Calculated properties

InP/Zn0.625Cd0.375S0.0625Se0.9375 interface, strained to InP (110); HSE06+SOC; hole barrier from the first layer into the second: 0.417 eV; calculated first layer's gap: 1.38 eV; calculated second layer's gap: 1.77 eV
AlP0.875Sb0.125/Ge on Ge(110); HSE06+SOC; hole barrier from the first layer into the second: -1.21 eV; calculated first layer's gap: 1.68 eV; calculated second layer's gap: 0.716 eV
GaSb/Zn0.75Cd0.25Te on GaSb(110); HSE06+SOC; hole barrier from the first layer into the second: 0.695 eV; calculated first layer's gap: 0.593 eV; calculated second layer's gap: 1.73 eV
AgTaO3/SrSnO3 interface, strained to SrHf0.5Ge0.5O3 (001); a dielectric-dependent hybrid+SOC; hole barrier from the first layer into the second: 1.24 eV; calculated first layer's gap: 3.29 eV; calculated second layer's gap: 4.58 eV
ZnO/Mg0.125Cd0.125Zn0.75O interface, strained to In0.125Ga0.875N (0001); HSE06+SOC (remark: this method failed a lab check: barrier for holes); hole barrier from the first layer into the second: 0.0839 eV
β-(InxGa1−x)2O3 (x = 0.125)/β-(AlxGa1−x)2O3 (x = 0.125) interface, strained to β-Al0.25Ga1.75O3 (010); a dielectric-dependent hybrid+SOC (remark: this method failed a lab check: barrier for holes); hole barrier from the first layer into the second: -0.0475 eV
β-Al1.25In0.25Ga0.5O3/β-AlInxGa1−xO3 (x = 0.25) interface, strained to β-AlIn0.25Ga0.75O3 (001); a dielectric-dependent hybrid+SOC (remark: this method failed a lab check: barrier for holes); hole barrier from the first layer into the second: -0.0645 eV
Ba0.5Pb0.5Ti0.75Ge0.25O3/CaSnO3 interface, strained to BiAl0.25Sc0.75O3 (001); a dielectric-dependent hybrid+SOC; hole barrier from the first layer into the second: 1.60 eV; calculated first layer's gap: 2.66 eV; calculated second layer's gap: 4.93 eV
β-Al0.5In0.25Ga1.25O3/β-(AlxGa1−x)2O3 (x = 0.25) interface, strained to β-Al0.75Ga1.25O3 (−201); a dielectric-dependent hybrid+SOC (remark: this method failed a lab check: barrier for holes); hole barrier from the first layer into the second: 0.261 eV
CdS/InP interface, strained to InP (110); HSE06+SOC; hole barrier from the first layer into the second: -0.910 eV; calculated first layer's gap: 2.09 eV; calculated second layer's gap: 1.38 eV; vs experimental value: the interface of InP with CdS: valence band offset = 0.77 eV (InP's edge is the higher, (110) face, crystalline CdS on InP(110), photoemission)
Ge/GaAs interface, strained to Ge (110); HSE06+SOC; hole barrier from the first layer into the second: 0.582 eV; calculated first layer's gap: 0.716 eV; calculated second layer's gap: 1.31 eV; vs experimental value: the interface of GaAs with Ge: valence band offset = 0.54 eV (in size, (100) face, Ge grown on (1x1)As GaAs at 425 C, XPS)
KTaO3/AgNbO3 on SrTiO3(001); a dielectric-dependent hybrid+SOC; hole barrier from the first layer into the second: -1.10 eV; calculated first layer's gap: 3.85 eV; calculated second layer's gap: 2.18 eV
MgTe/AlSb interface, strained to In0.375Al0.625Sb (110); HSE06+SOC; hole barrier from the first layer into the second: -1.30 eV; calculated first layer's gap: 3.00 eV; calculated second layer's gap: 1.36 eV
β-(AlxGa1−x)2O3 (x = 0.625)/β-Al1.25In0.25Ga0.5O3 interface, strained to β-Al0.5Ga1.5O3 (001); a dielectric-dependent hybrid+SOC (remark: this method failed a lab check: barrier for holes); hole barrier from the first layer into the second: -0.00778 eV
In0.3125Al0.6875As0.3125Sb0.6875/In0.3125Ga0.6875As0.3125Sb0.6875 on InAs(110); HSE06+SOC; hole barrier from the first layer into the second: -0.267 eV; calculated first layer's gap: 1.36 eV
AlxGa1−xN (x = 0.8125)/AlxGa1−xN (x = 0.5625) interface, strained to AlN (0001); HSE06+SOC (remark: this method failed a lab check: barrier for holes); hole barrier from the first layer into the second: -0.271 eV